Within r2SCAN, the $\mathrm{Se_{C}}$ defect in 211 MAX phase vanadium aluminium carbide (sublattice concentration 1/8) is found to have a density of states within about 0.4 eV of the Fermi level of 0.621 states/eV per atom.